1. Ba$_3$Sc$_2$Cu$_2$O$_5$Se$_2$ in I4/mmm, on the lattice of Ba3Sc2Cu2O5S2: r²SCAN (remark: without LO-TO splitting) ω$_{max}$(Γ) 740 1/cm
2. rock-salt BaTe, +1.5% biaxial strain in the (001) plane, other dimensions held: LDA calculated direct gap E$_g$,dir 2.188 eV
3. CdNi in R$\bar{3}$m: r²SCAN calculated VBM–CBM gap 0.0 eV
4. CsCaN$_3$O$_6$ in R3: HSE06 ΔE$_f$ -1.0 eV/atom